Simulation summary

* Sn4Ge3Si5 (Cm, no. 8), +3% biaxial strain in the (100) plane: SevenNet-l3i5 (machine-learned potential) volume 28.1 Å³/atom
* SnPbZrNbO6 (P4mm, no. 99), at 5 GPa: PBEsol volume 13.4 Å³/atom